monoclinic wolframite ScNbO4 by r²SCAN → electron effective mass in a direction tilted 3 degrees from the perpendicular to the ab plane 1.8 m0, electron effective mass along b 2.4 m0, electron effective mass at 3° from the a axis 2.9 m0
BaAg2(CO3)2 (space group No. 147) by r2SCAN+rVV10 (remark: elastically unstable) → 15 component of the elastic stiffness tensor in Voigt notation -1.4 GPa
HgSiSe3 (space group No. 2) by r2SCAN+rVV10 → E_above_hull 31 meV/atom, E_coh 3.11 eV/atom, ρ 5.76 g/cc, heat of formation with spin-orbit effects included -0.380 eV/atom
Cu2Au4Ge (space group No. 65) by r²SCAN → Ge quadrupolar coupling constant C_Q (absolute value) 21.9 MHz, frequency of the uppermost Ge NQR line 3.60 MHz